* TiCoGe (Pnma, orthorhombic), (100) facet, 12.3 Å thin film: BEEF-vdW (remark: doubtful: it includes the strain energy of another functional's geometry) surface energy σ 2.19 J m-2
* CsHg2GaTe4 (I222, orthorhombic), (001) facet, 18.9 Å thin film: HSEsol theoretical Eg 2.08 eV
* Hf2Se3 (P21/m, monoclinic), neutral missing Se atom (v_Se) (5-fold site), 30 atoms per supercell: DFT (PBEsol) (remark: doubtful: it relaxed to a cell whose proportions differ from the given one's by over 8%) DOS near EF (about ±0.4 eV) 0.503 states/eV per atom
* CoPtNi2 (I4/mmm, tetragonal), (100) facet, 9.0 Å thin film: HSE06 hybrid DFT theoretical Eg 0.00 eV
* TaAsO5, slab cut parallel to the (100) plane, about 10 Å thick, orientation given in the ordered crystal's axes, with selenium in place of the outermost oxygen: DFT-LDA theoretical Eg 0.68 eV
* NiCuF6 (R-3, rhombohedral), (11-20) facet, 9.7 Å thin film: r2SCAN+rVV10 largest local spin magnetic moment μ_spin 2.075 μ_B
* MgZn2O3 (C2221, orthorhombic), (110) facet, 12.9 Å thin film: DFT (PBEsol) ionization energy 6.15 eV
* Ti3AlC (R-3m, rhombohedral), C-site Cl (Cl_C), 1 in every 7 substituted: DFT (PBEsol) energy of substitution 2.27 eV
* MgIn2ZnSn2 (Ibam, orthorhombic): PET-MAD-S 1.6 (machine-learned potential) volume per atom 24.3 Å³/atom
* spinel magnesium orthosilicate, Mg-site Pt (Pt_Mg), 1 in every 16 substituted: PBEsol+U total spin magnetic moment of the cell 1.999 μ_B, largest local spin magnetic moment μ_spin 1.252 μ_B
* K2SbBr5 (C2, monoclinic), (001) facet, 15.7 Å thin film: HSE06 hybrid DFT E_vac − E_CBM 3.90 eV
* Cs5CuBi2 (R-3m, rhombohedral), (11-20) facet, 12.9 Å thin film: r2SCAN meta-GGA surface energy σ 0.22 J m-2
* Sr2Pt3AuSi4 (P-4m2, tetragonal), Au-site Li (Li_Au), 1 in every 4 substituted: r2SCAN meta-GGA DOS near EF (about ±0.4 eV) 0.404 states/eV per atom
* cobalt phosphoselenide (CoPSe) (P213, cubic), neutral missing Se atom (v_Se), 48 atoms per supercell: r2SCAN+rVV10 theoretical largest Eg near the Fermi energy 0.527 eV, theoretical E_LUMO − E_HOMO 0.527 eV
* Y5ScGa2O2 (Amm2, orthorhombic): r2SCAN meta-GGA ρ 5.372 g cm⁻³, mean NN distance 2.493 Å, a-axis lattice constant 9.198 Å, lattice constant b 3.615 Å, c lattice constant 12.29 Å, mean separation ⟨d⟩ between yttrium and its 2 closest neighbors 2.444 Å
* Ni2Co5Ru3 (Amm2, orthorhombic): DFT (PBEsol) volume per atom 11.2 Å³/atom
* PtSe (P42/m, tetragonal): DFT (PBEsol) (remark: doubtful: the gap is so narrow that the bands may be crossed or inverted) theoretical Eg 0.07 eV
* TiCoGa2 (Cmcm, orthorhombic), (001) facet, 6.2 Å thin film: r2SCAN meta-GGA mean NN distance 2.380 Å, distance between the top and bottom atomic planes of the slab 5.503 Å, minimum interatomic distance 2.354 Å
* HfTi2Al2 (P4/mbm, tetragonal), (100) facet, 14.7 Å thin film: r2SCAN+SOC DOS near EF (about ±0.2 eV) 1.027 states/eV per atom
* In2Ga4As5Sb (Pm, monoclinic), neutral missing As atom (v_As) (site 4 of 5), 48-atom host supercell, chemical potentials taken from the elemental phases: HSE06 hybrid DFT (remark: doubtful: it includes the strain energy of another functional's geometry) E_f 2.96 eV
* WSeTe (C2/m, monoclinic), ultrathin sheet, 1L nanosheet: rev-vdW-DF2 workfunction 4.79 eV
* FeCo5Ga2 (I4/mmm, tetragonal), Ga-site Al (Al_Ga), 1 in every 8 substituted: r2SCAN meta-GGA a-axis lattice constant 4.036 Å, c lattice constant 11.36 Å, ⟨d⟩ from the doped site to its 8 NNs 2.506 Å, relative change in volume per atom -0.174 %
* HfTiSnS6, neutral missing S atom (v_S) (site 1 of 2) in a sheet, 36 atoms per supercell: HSE06 hybrid DFT ionization energy 6.50 eV
* Cu2Au7 (P-31m, trigonal): PET-OMAD-S (machine-learned potential) bulk modulus B 159 GPa